Computed values

Crystal  Space group  Case  Method  Result
strontium uranium titanium oxide (SrUTi2O6)  Pmn2_1  compare: mixture  LDA  calculated LDA band gap 0.00 eV
lanthanum nickel oxide (LaNi2O6)  P-31m  -  r2SCAN+U  net magnetization 0.11 μB per atom
sodium copper fluoride (NaCuF3)  Pnma  -  r²SCAN  highest magnetic moment on any atom 0.74 μB; volume magnetization μ0M 0.00 T; E(lowest non-FM order) − E(FM) -27 meV per magnetic atom
potassium aluminum sulfide (KAlS2)  C2/c  -  HSEsol  formation energy -1.42 eV per atom